TaTiC2 [P4/mmm, No. 123] | WC (remark: doubtful: it includes the strain energy of another functional's geometry) | enthalpy of mixing ΔH_mix from the Fm-3m end members TaC and TiC -68.60 meV per atom